Relaxed structures from a DFT study of Ga on Hf's site near the interface of amorphous HfO2 on amorphous InGa3Zn2O8

They can include metastable forms and reference structures, such as a clean host or a free molecule. Learned potentials proposed many of the starting structures, and made any amorphous part.

A periodic cell (Ga31Hf39In10O160Zn20, charge +1), relaxed in HSE06:
260
Lattice="11 0 0 0 11 0 0 0 25.96" pbc="T T T"
Ga 0.876 4.802 0.131
O 0.6 1.26 0.389
Ga 1.791 9.263 0.538
O 4.499 5.704 0.7
O 0.627 7.852 0.65
O 4.306 10.942 0.652
O 10.213 5.767 0.862
O 3.469 8.422 0.881
Zn 4.72 1.855 1.01
In 9.707 2.386 1.099
O 7.646 9.881 1.308
O 1.796 5.428 1.645
O 7.202 5.829 1.621
Zn 7.241 0.778 1.726
Zn 7.075 7.913 1.781
In 9.721 9.782 1.848
O 0.95 10.247 1.906
Zn 5.698 4.551 2.036
Ga 1.353 1.218 2.137
O 6.192 2.578 2.129
Ga 4.479 9.735 2.097
O 3.105 1.962 2.182
Ga 0.461 6.707 2.198
O 9.077 7.747 2.322
O 0.54 2.951 2.387
In 3.426 6.723 2.428
O 9.288 0.812 2.478
O 8.849 3.658 2.541
Ga 8.869 5.535 2.511
Zn 2.605 3.79 2.685
O 5.199 8.034 2.841
O 5.732 0.011 3.007
O 1.661 7.796 3.08
O 4.212 4.89 3.339
O 3.276 10.121 3.431
O 10.562 5.716 3.488
Zn 7.5 2.818 3.628
Zn 3.991 0.952 3.719
Ga 1.448 9.59 3.713
Ga 0.153 4.012 3.874
O 10.25 9.613 3.994
O 1.132 0.688 4.051
O 8.139 6.022 4.248
In 10.049 0.761 4.509
O 1.887 4.245 4.536
In 9.025 7.915 4.48
Ga 6.717 10.617 4.491
Ga 5.411 7.845 4.698
O 7.069 8.849 4.657
O 7.988 0.946 4.944
O 3.445 6.886 4.86
O 10.243 2.927 5.041
O 6.562 3.55 5.089
Ga 3.444 5.04 5.139
O 3.646 1.913 5.287
Ga 7.193 5.173 5.538
O 1.574 9.248 5.563
O 5.879 6.421 5.715
O 5.848 0.212 5.993
In 1.859 1.207 6.018
Ga 2.743 8.002 6.13
Zn 5.026 2.881 6.173
O 4.55 8.676 6.325
O 9.705 7.867 6.436
O 10.78 0.301 6.547
Zn 10.987 9.292 6.681
Ga 7.422 1.095 6.774
Ga 10.431 3.38 6.809
O 4.045 4.521 6.821
Ga 4.709 10.356 7.121
O 1.023 2.601 7.328
O 10.528 5.122 7.308
O 7.935 5.177 7.251
Zn 5.651 7.226 7.412
O 2.99 10.971 7.38
O 6.297 2.319 7.577
O 9.064 2.309 7.57
Ga 9.11 6.595 7.62
O 2.026 7.423 7.715
O 8.284 10.752 7.788
Ga 9.898 0.627 8.2
O 7.386 7.642 8.242
Zn 0.906 5.892 8.295
O 5.747 10.385 8.617
In 7.681 3.612 8.675
O 0.377 9.822 8.66
Ga 4.21 4.688 8.763
O 4.529 6.661 8.887
Ga 7.428 9.415 8.858
Ga 2.172 10.348 8.913
Zn 1.759 2.679 9.03
Zn 5.454 1.564 9.193
O 3.754 2.911 9.165
O 10.184 6.901 9.209
Ga 2.829 7.398 9.456
O 6.016 4.657 9.559
O 2.346 5.493 9.629
O 3.43 9.182 9.586
O 1.938 0.795 9.976
O 9.886 1.006 10.027
Ga 10.705 8.706 10.017
O 7.159 2.089 10.112
O 8.939 9.334 10.129
In 6.317 6.663 10.197
O 8.86 4.184 10.443
O 6.42 8.859 10.492
O 1.307 7.86 10.618
Ga 9.543 5.891 10.687
Ga 4.849 9.909 10.655
O 4.797 0.729 10.766
O 1.127 3.172 10.781
Ga 8.307 0.989 11.028
Zn 0.462 0.494 11.138
In 3.294 2.033 11.211
O 8.138 6.882 11.185
Ga 1.834 4.831 11.433
Zn 7.236 3.532 11.558
O 3.53 4.051 11.732
O 10.949 5.345 11.731
Ga 7.946 8.852 11.68
O 5.076 6.704 11.87
O 0.082 9.651 11.88
In 10.277 3.208 12.087
O 7.715 10.74 12.231
O 4.503 9.406 12.373
O 8.37 2.165 12.518
Ga 4.728 5.094 12.549
Ga 1.124 8.093 12.509
O 10.998 1.354 12.83
O 2.098 6.375 12.851
O 2.834 1.022 12.959
O 6.261 4.198 12.997
Zn 5.68 8.101 13.174
O 1.27 3.775 13.36
O 10.59 7.447 13.432
O 7.581 8.294 13.361
Zn 10.402 10.495 13.486
Zn 3.482 10.291 13.622
O 9.713 4.248 13.913
Hf 0.254 5.572 13.913
Hf 7.437 0.875 14.107
Hf 1.567 1.991 14.133
O 2.107 8.687 14.07
O 4.327 5.303 14.403
Zn 8.915 7.527 14.504
O 5.749 2.104 14.726
Hf 3.181 6.981 14.71
O 8.961 10.778 14.761
O 4.913 8.014 14.967
Hf 5.79 4.093 15.058
O 0.577 10.933 15.076
O 6.139 10.697 15.278
O 8.468 2.226 15.386
O 1.67 5.737 15.399
O 3.028 2.493 15.536
O 3.356 10.645 15.533
O 7.366 5.13 15.701
O 10.095 6.021 15.681
O 0.401 2.328 15.789
Hf 9.17 4.166 15.905
Hf 9.962 0.971 16.127
Hf 4.622 1.081 16.13
O 7.94 8.01 16.109
Hf 1.616 9.557 16.132
Hf 6.143 8.942 16.417
O 2.703 7.744 16.603
O 0.018 8.235 16.665
O 5.438 3.964 17.034
O 10.973 4.199 17.143
Hf 0.715 6.333 17.1
Hf 1.851 3.081 17.187
O 5.466 7.241 17.544
O 10.112 10.513 17.519
Hf 9.141 8.641 17.64
O 5.963 1.238 17.651
Hf 6.843 5.724 17.823
O 3.52 1.947 17.924
O 9.549 1.952 17.922
O 8.469 4.391 17.904
O 7.495 9.809 17.868
O 2.164 10.186 17.89
O 2.173 4.925 18.043
O 4.954 9.74 17.969
Hf 3.677 8.125 18.443
O 1.06 1.883 18.604
O 8.236 7.015 18.616
Hf 5.34 2.88 18.813
O 10.721 5.869 18.919
Hf 10.107 3.752 18.953
O 1.637 7.587 18.959
Hf 6.412 10.941 19.247
Hf 10.046 0.506 19.279
Hf 2.679 0.563 19.319
O 6.011 4.874 19.4
O 10.134 8.607 19.48
O 3.805 6.533 19.721
O 6.959 2.167 19.855
Hf 1.732 5.707 19.948
O 4.659 0.927 20.019
Ga 9.528 6.853 20.062
O 3.23 9.47 20.104
O 8.373 10.832 20.178
O 0.759 10.889 20.184
O 0.724 3.949 20.346
O 4.217 3.417 20.427
O 9.787 2.21 20.524
O 8.957 4.84 20.534
Hf 0.983 8.838 20.531
O 6.206 9.631 20.907
Hf 4.726 5.277 21.128
O 2.39 1.636 21.157
O 0.412 6.869 21.241
O 8.391 7.465 21.442
Hf 0.581 2.305 21.536
Hf 7.705 3.13 21.461
O 2.652 5.556 21.736
Hf 4.382 9.046 21.842
Hf 8.221 9.496 21.774
O 9.29 4.684 21.904
O 10.368 9.489 21.912
Hf 4.24 1.982 21.997
O 6.663 4.831 21.959
O 5.309 7.138 21.985
O 2.317 8.435 22.149
O 6.264 2.119 22.54
O 4.263 10.931 22.518
Hf 7.114 6.643 22.838
O 4.251 3.929 22.885
Hf 1.635 6.746 23.032
O 0.453 0.876 23.215
O 8.677 2.553 23.172
O 0.526 3.382 23.174
O 7.223 8.617 23.428
O 8.712 10.6 23.475
Hf 10.701 10.101 23.753
Hf 9.661 4.223 23.922
O 0.306 8.141 23.928
O 3.196 1.647 24.033
O 4.313 8.875 23.994
O 8.668 6.192 24.288
O 0.329 5.704 24.443
O 5.829 5.909 24.444
O 3.134 6.324 24.37
Hf 7.079 2.117 24.504
Hf 3.937 10.798 24.561
O 6.077 0.225 24.675
Hf 1.297 2.079 24.676
Hf 4.122 4.439 24.766
O 1.917 10.241 24.956
Hf 7.505 9.875 25.128
O 8.078 3.795 25.204
Hf 10.174 7.261 25.315
Hf 4.642 7.402 25.349
O 5.387 2.973 25.427
O 10.679 3.411 25.516
O 2.328 3.756 25.455
O 9.581 9.274 25.517
Zn 7.255 5.426 25.72
O 8.202 1.141 25.906
O 6.38 8.245 25.886

A periodic cell (Ga31Hf39In10O160Zn20, net moment 1 μB), relaxed in HSE06:
260
Lattice="11 0 0 0 11 0 0 0 25.96" pbc="T T T"
Ga 0.903 4.801 0.152
O 0.64 1.238 0.388
Ga 1.827 9.267 0.541
O 4.53 5.703 0.71
O 0.643 7.879 0.708
O 4.317 10.937 0.652
O 10.249 5.771 0.918
O 3.499 8.41 0.877
Zn 4.735 1.85 0.994
In 9.727 2.373 1.114
O 7.662 9.872 1.3
Zn 7.252 0.767 1.696
O 1.828 5.422 1.667
O 7.212 5.818 1.671
Zn 7.089 7.905 1.783
In 9.743 9.779 1.84
O 0.994 10.25 1.923
Zn 5.711 4.54 2.045
Ga 1.386 1.209 2.135
O 6.202 2.574 2.136
Ga 4.501 9.725 2.085
O 3.134 1.958 2.189
Ga 0.501 6.701 2.232
O 9.084 7.748 2.328
O 0.571 2.934 2.408
In 3.466 6.717 2.403
O 9.315 0.798 2.488
Ga 8.903 5.534 2.517
O 8.888 3.655 2.567
Zn 2.624 3.78 2.698
O 5.222 8.03 2.849
O 5.761 0.005 2.999
O 1.709 7.785 3.109
O 4.228 4.884 3.353
O 3.317 10.112 3.442
O 10.594 5.718 3.524
Zn 7.517 2.814 3.619
Zn 4.028 0.948 3.713
Ga 1.489 9.585 3.717
Ga 0.169 4.003 3.882
O 10.273 9.604 3.997
O 1.161 0.68 4.064
O 8.179 6.017 4.267
In 10.074 0.751 4.508
In 9.042 7.917 4.481
Ga 6.74 10.612 4.483
O 1.903 4.226 4.557
Ga 5.423 7.841 4.702
O 7.085 8.846 4.673
O 8.01 0.938 4.946
O 3.471 6.881 4.882
O 10.264 2.914 5.05
O 6.592 3.545 5.093
Ga 3.456 5.037 5.141
O 3.677 1.906 5.285
Ga 7.217 5.17 5.539
O 1.597 9.248 5.57
O 5.903 6.418 5.717
O 5.865 0.208 5.985
In 1.882 1.218 6.012
Ga 2.758 7.997 6.136
Zn 5.049 2.885 6.165
O 4.566 8.675 6.335
O 9.72 7.87 6.442
O 10.794 0.299 6.553
Zn 0.003 9.294 6.676
Ga 7.435 1.091 6.767
Ga 10.447 3.375 6.812
O 4.063 4.516 6.824
Ga 4.722 10.361 7.115
O 1.043 2.601 7.328
O 10.539 5.117 7.313
O 7.946 5.177 7.259
Zn 5.66 7.223 7.41
O 3.004 10.978 7.382
O 6.311 2.315 7.573
O 9.079 2.308 7.574
Ga 9.12 6.597 7.62
O 2.034 7.424 7.72
O 8.294 10.75 7.787
Ga 9.908 0.623 8.2
O 7.393 7.644 8.24
Zn 0.914 5.893 8.297
O 5.757 10.395 8.614
In 7.692 3.606 8.672
O 0.388 9.821 8.662
Ga 4.22 4.682 8.761
O 4.535 6.657 8.883
Ga 7.433 9.416 8.855
Ga 2.184 10.346 8.91
Zn 1.773 2.671 9.031
Zn 5.462 1.558 9.188
O 3.765 2.905 9.167
O 10.193 6.902 9.209
Ga 2.838 7.396 9.46
O 6.023 4.652 9.555
O 2.353 5.491 9.627
O 3.442 9.181 9.584
O 1.95 0.79 9.978
O 9.892 1 10.027
Ga 10.713 8.709 10.019
O 7.168 2.08 10.102
O 8.943 9.331 10.125
In 6.321 6.66 10.191
O 8.865 4.18 10.44
O 6.422 8.858 10.485
O 1.317 7.865 10.617
Ga 9.548 5.888 10.682
Ga 4.854 9.91 10.66
O 4.807 0.73 10.769
O 1.124 3.167 10.772
Ga 8.312 0.982 11.027
Zn 0.471 0.494 11.138
In 3.301 2.029 11.219
O 8.14 6.877 11.172
Ga 1.829 4.825 11.429
Zn 7.233 3.524 11.551
O 3.524 4.05 11.724
O 10.958 5.348 11.715
Ga 7.948 8.848 11.675
O 5.069 6.71 11.854
O 0.081 9.652 11.875
In 10.276 3.203 12.08
O 7.716 10.731 12.225
O 4.505 9.412 12.376
O 8.363 2.159 12.511
Ga 4.715 5.104 12.537
Ga 1.123 8.092 12.508
O 10.992 1.35 12.822
O 2.096 6.376 12.848
O 2.824 1.018 12.957
O 6.235 4.184 12.971
Zn 5.678 8.099 13.175
O 7.58 8.278 13.347
O 1.263 3.768 13.352
O 10.582 7.445 13.412
Zn 10.395 10.498 13.485
Zn 3.486 10.291 13.636
O 9.7 4.258 13.874
Hf 0.248 5.572 13.902
Hf 7.423 0.871 14.108
Hf 1.558 1.985 14.14
O 2.098 8.692 14.065
O 4.312 5.309 14.387
Zn 8.908 7.514 14.507
O 5.728 2.094 14.716
Hf 3.169 6.986 14.714
O 8.954 10.779 14.759
Hf 5.767 4.085 15.039
O 4.898 8.023 14.955
O 0.573 10.946 15.071
O 6.128 10.698 15.274
O 8.451 2.223 15.372
O 1.652 5.74 15.395
O 3.003 2.492 15.544
O 3.34 10.653 15.538
O 7.339 5.14 15.635
O 10.076 6.021 15.655
O 0.37 2.342 15.776
Hf 9.148 4.169 15.878
Hf 9.947 0.974 16.131
Hf 4.611 1.084 16.148
O 7.929 8.039 16.088
Hf 1.595 9.553 16.135
Hf 6.131 8.95 16.423
O 2.683 7.75 16.591
O -0.001 8.228 16.646
O 5.415 3.959 17.005
O 10.94 4.204 17.142
Hf 0.691 6.322 17.103
Hf 1.82 3.071 17.2
O 5.429 7.257 17.521
O 10.126 10.512 17.515
Hf 9.132 8.647 17.638
O 5.968 1.258 17.653
O 8.412 4.372 17.808
Hf 6.791 5.719 17.781
O 3.509 1.939 17.925
O 9.524 1.948 17.922
O 7.486 9.82 17.863
O 2.178 10.144 17.892
O 2.144 4.92 18.043
O 4.947 9.768 17.961
Hf 3.64 8.159 18.44
O 8.191 7.007 18.541
O 1.053 1.828 18.58
Hf 5.326 2.9 18.824
O 10.687 5.863 18.923
O 1.597 7.581 18.942
Hf 10.032 3.761 18.961
Hf 6.416 10.965 19.249
Hf 2.678 0.54 19.331
Hf 10.053 0.514 19.28
O 5.934 4.908 19.351
O 10.099 8.553 19.471
O 3.759 6.573 19.718
O 6.95 2.227 19.874
O 4.661 0.938 20.017
Hf 1.694 5.71 19.954
Ga 9.402 6.76 20.016
O 3.235 9.469 20.103
O 8.37 10.841 20.162
O 0.753 10.855 20.176
O 0.69 3.946 20.33
O 8.732 4.77 20.276
O 4.194 3.424 20.424
O 9.807 2.201 20.525
Hf 0.928 8.803 20.533
O 6.201 9.66 20.908
Hf 4.675 5.315 21.121
O 2.379 1.627 21.151
O 0.416 6.854 21.261
O 8.319 7.507 21.342
Hf 0.577 2.317 21.547
Hf 7.707 3.248 21.458
O 2.625 5.549 21.736
Hf 4.393 9.011 21.842
Hf 8.185 9.495 21.767
O 6.505 4.802 21.931
O 10.343 9.477 21.909
Hf 4.251 1.981 21.99
O 5.351 7.138 21.974
O 2.315 8.426 22.148
O 8.934 5.104 22.323
O 4.267 10.921 22.513
O 6.257 2.134 22.557
Hf 7.26 6.517 22.8
O 4.183 3.904 22.884
Hf 1.619 6.749 23.039
O 8.7 2.611 23.139
O 0.451 0.882 23.227
O 0.484 3.407 23.176
O 7.288 8.555 23.429
O 8.7 10.613 23.477
Hf 10.686 10.106 23.744
O 0.297 8.148 23.938
O 3.186 1.634 24.038
Hf 9.631 4.262 23.996
O 4.336 8.869 23.985
O 5.829 5.872 24.427
O 3.132 6.312 24.37
Hf 7.102 2.106 24.481
O 0.33 5.721 24.491
O 8.617 6.297 24.505
Hf 3.948 10.795 24.548
O 6.105 0.204 24.683
Hf 1.295 2.097 24.681
Hf 4.142 4.421 24.748
O 1.948 10.215 24.951
Hf 7.515 9.829 25.107
O 8.046 3.8 25.225
Hf 4.671 7.378 25.305
O 5.395 2.942 25.411
Hf 10.197 7.282 25.369
O 2.35 3.755 25.466
O 9.61 9.311 25.535
O 10.723 3.408 25.581
Zn 7.231 5.453 25.758
O 8.232 1.168 25.92
O 6.384 8.226 25.899

A periodic cell (Ga31Hf39In10O160Zn20, charge -1), relaxed in HSE06:
260
Lattice="11 0 0 0 11 0 0 0 25.96" pbc="T T T"
Ga 0.897 4.881 0.162
O 5.802 8.821 0.323
O 0.732 1.269 0.363
Ga 1.732 9.284 0.455
O 4.175 0.053 0.615
O 0.558 7.882 0.634
O 4.49 5.709 0.676
O 10.13 5.742 0.811
O 3.319 8.374 0.856
Zn 4.761 1.887 0.987
In 9.753 2.402 1.117
O 7.855 9.799 1.343
Zn 7.184 7.896 1.56
Zn 7.358 0.712 1.675
O 1.744 5.478 1.696
O 7.224 5.884 1.711
Ga 4.642 9.643 1.838
In 9.879 9.783 1.879
O 1.026 10.265 1.918
Zn 5.69 4.63 2.023
Ga 1.438 1.226 2.113
O 6.134 2.675 2.126
O 3.15 2.017 2.19
Ga 0.314 6.832 2.24
O 0.557 2.908 2.396
In 3.352 6.765 2.444
O 9.472 7.716 2.445
O 9.363 0.817 2.465
Ga 8.903 5.488 2.543
O 8.836 3.627 2.553
Zn 2.633 3.828 2.662
O 5.135 7.948 2.848
O 5.873 0.01 2.87
O 1.61 7.826 3.13
O 4.195 4.929 3.339
O 3.46 10.091 3.294
O 10.598 5.62 3.488
Zn 4.091 0.919 3.613
Zn 7.442 2.806 3.583
Ga 1.675 9.631 3.677
Ga 0.214 3.968 3.881
O 1.22 0.658 4.042
O 10.162 9.695 4.134
O 8.194 6.029 4.284
Ga 6.768 10.601 4.409
In 10.089 0.789 4.493
In 9.024 7.943 4.503
O 1.936 4.126 4.575
O 7.065 8.828 4.629
Ga 5.413 7.827 4.653
O 8.003 0.954 4.914
O 3.373 6.842 4.905
O 10.289 2.896 5.05
O 6.592 3.55 5.095
Ga 3.455 5.015 5.138
O 3.753 1.819 5.243
Ga 7.206 5.178 5.529
O 1.663 9.303 5.544
O 5.862 6.402 5.689
O 5.893 0.144 5.94
In 1.93 1.237 5.978
Zn 5.064 2.858 6.135
Ga 2.735 7.986 6.149
O 4.551 8.65 6.318
O 9.738 7.86 6.453
Zn 10.973 9.35 6.514
O 10.831 0.339 6.558
Ga 7.434 1.044 6.731
Ga 10.473 3.348 6.812
O 4.069 4.472 6.819
Ga 4.726 10.343 7.074
O 1.105 2.632 7.298
O 10.539 5.096 7.309
O 7.936 5.17 7.254
Zn 5.644 7.219 7.382
O 3.027 10.993 7.383
O 6.322 2.269 7.551
O 9.109 2.294 7.585
Ga 9.134 6.571 7.604
O 2.015 7.416 7.732
O 8.308 10.724 7.766
Ga 9.923 0.587 8.199
O 7.377 7.626 8.224
Zn 0.914 5.869 8.294
In 7.698 3.572 8.647
O 0.373 9.818 8.642
O 5.758 10.373 8.585
Ga 4.23 4.649 8.743
Ga 7.43 9.396 8.836
O 4.53 6.629 8.867
Ga 2.174 10.327 8.878
Zn 1.779 2.641 9.023
Zn 5.462 1.518 9.169
O 3.776 2.876 9.171
O 10.186 6.874 9.206
O 6.03 4.622 9.54
Ga 2.833 7.371 9.457
O 2.35 5.468 9.627
O 3.43 9.16 9.572
O 1.947 0.761 9.969
O 9.887 0.97 10.028
Ga 10.709 8.681 9.979
O 7.164 2.049 10.087
O 8.936 9.3 10.113
In 6.318 6.636 10.164
O 8.859 4.151 10.433
O 6.414 8.835 10.473
O 1.305 7.841 10.609
Ga 4.843 9.879 10.648
Ga 9.54 5.86 10.677
O 4.811 0.698 10.764
O 1.117 3.141 10.758
Ga 8.304 0.95 11.019
Zn 0.469 0.449 11.126
In 3.3 1.996 11.211
O 8.13 6.85 11.163
Ga 1.826 4.792 11.423
Zn 7.224 3.493 11.53
O 3.521 4.014 11.726
O 10.95 5.318 11.71
Ga 7.943 8.813 11.667
O 5.076 6.668 11.841
O 0.071 9.616 11.88
In 10.263 3.172 12.067
O 7.707 10.695 12.214
O 4.489 9.37 12.362
O 8.345 2.125 12.503
Ga 4.719 5.065 12.536
Ga 1.102 8.053 12.501
O 10.971 1.312 12.804
O 2.091 6.339 12.838
O 2.798 0.981 12.942
O 6.238 4.143 12.967
Zn 5.672 8.063 13.162
O 1.256 3.728 13.336
O 7.576 8.245 13.346
O 10.569 7.401 13.418
Zn 10.385 10.467 13.48
Zn 3.458 10.249 13.612
O 9.693 4.217 13.869
Hf 0.241 5.527 13.9
Hf 7.409 0.831 14.1
Hf 1.525 1.942 14.131
O 2.081 8.646 14.06
O 4.326 5.269 14.388
Zn 8.896 7.461 14.514
O 5.702 2.057 14.719
Hf 3.165 6.941 14.706
O 8.943 10.736 14.744
O 4.901 7.972 14.945
Hf 5.794 4.051 15.041
O 0.574 10.934 15.078
O 6.123 10.65 15.252
O 8.419 2.17 15.368
O 1.657 5.691 15.384
O 2.95 2.42 15.548
O 3.328 10.594 15.512
O 7.373 5.077 15.637
O 0.282 2.365 15.727
O 10.093 5.954 15.662
Hf 9.194 4.086 15.899
Hf 9.929 0.93 16.125
Hf 4.595 1.019 16.134
O 7.939 7.949 16.117
Hf 1.585 9.508 16.134
Hf 6.14 8.897 16.411
O 2.686 7.706 16.584
O 10.999 8.176 16.66
O 5.417 3.961 17.015
Hf 0.702 6.269 17.108
Hf 1.794 3.034 17.196
O 10.955 4.17 17.181
O 5.451 7.216 17.527
O 10.121 10.457 17.499
O 5.965 1.226 17.615
Hf 9.135 8.578 17.677
O 8.427 4.337 17.81
Hf 6.823 5.67 17.792
O 3.516 1.923 17.916
O 9.535 1.924 17.903
O 4.942 9.739 17.9
O 7.491 9.764 17.852
O 2.201 10.093 17.875
O 2.17 4.886 18.02
Hf 3.657 8.116 18.43
O 1.065 1.72 18.517
O 8.195 6.94 18.61
Hf 5.312 2.851 18.795
O 10.703 5.841 18.926
Hf 10.012 3.776 19.018
O 1.624 7.549 18.957
Hf 10.106 0.495 19.248
Hf 6.444 10.943 19.23
Hf 2.707 0.493 19.315
O 6.056 4.809 19.408
O 10.092 8.492 19.491
O 3.797 6.484 19.674
O 6.964 2.15 19.806
Hf 1.73 5.678 19.949
O 4.684 0.927 19.986
Ga 9.406 6.658 20.108
O 3.296 9.448 20.073
O 0.801 10.809 20.15
O 8.403 10.821 20.128
O 0.779 3.886 20.266
O 4.236 3.416 20.438
O 9.865 2.15 20.492
O 8.966 4.716 20.54
Hf 0.893 8.771 20.539
O 6.214 9.653 20.86
O 2.411 1.605 21.124
Hf 4.708 5.303 21.139
Hf 7.647 3.292 21.314
O 0.396 6.789 21.269
O 8.331 7.51 21.409
Hf 0.612 2.303 21.53
O 2.654 5.562 21.733
Hf 4.392 9.057 21.821
Hf 8.232 9.533 21.757
O 5.271 7.162 21.947
O 10.357 9.512 21.875
Hf 4.266 2.001 22.007
O 6.65 4.919 21.977
O 2.291 8.437 22.112
O 6.276 2.162 22.532
O 4.332 10.955 22.495
O 4.272 3.982 22.898
Hf 7.112 6.715 22.865
O 8.701 2.853 22.985
Hf 1.605 6.76 23.044
O 0.541 3.459 23.124
O 0.464 0.953 23.213
O 7.123 8.697 23.394
O 8.736 10.6 23.475
O 8.89 6.056 23.783
Hf 10.786 10.126 23.754
O 0.249 8.14 23.868
O 3.237 1.659 23.997
Hf 9.739 4.251 24.011
O 4.279 8.882 23.953
O 3.14 6.354 24.365
Hf 7.096 2.171 24.474
O 0.379 5.733 24.5
O 5.91 6.078 24.519
Hf 4.031 10.814 24.548
O 6.169 0.24 24.722
Hf 1.357 2.124 24.669
Hf 4.15 4.491 24.794
O 1.91 10.23 24.859
O 8.101 3.875 25.219
Hf 7.643 9.771 25.151
Hf 10.065 7.316 25.309
O 5.428 2.989 25.367
Hf 4.589 7.462 25.363
O 2.374 3.801 25.466
O 9.822 9.563 25.526
O 10.76 3.411 25.558
Zn 7.439 5.617 25.742
O 8.1 7.643 25.662
O 8.243 1.253 25.928
